With LDA on r²SCAN+rVV10 geometries, we obtain for an isolated slab with 8 metal-atom layers built from bulk ferroelectric Pca21 Hf$_{0.5}$Zr$_{0.5}$O$_2$ in the (011) orientation (c as the polar axis, Hf layers alternating with Zr layers, 37 Å² surface cell with 1 H$_2$O added to each side and 1 H⁺ removed from the positive side and placed on the negative side) (remark: not checked against measurements; sensitive to the arrangement of H) an E$_{vac}$ at the face with positive polarisation charge referenced to E$_{vac}$ at the face with negative polarisation charge of 0.15 eV.
With r²SCAN+rVV10, we obtain for an isolated slab with 3 metal-atom layers built from bulk ferroelectric Pca21 HfO$_2$ in the (001) orientation (polar c axis, bare surfaces) (remark: not checked against measurements; it may have no barrier to the lower form; only metastable) an E$_{vac}$ at the face with positive polarisation charge referenced to E$_{vac}$ at the face with negative polarisation charge of -2.63 eV.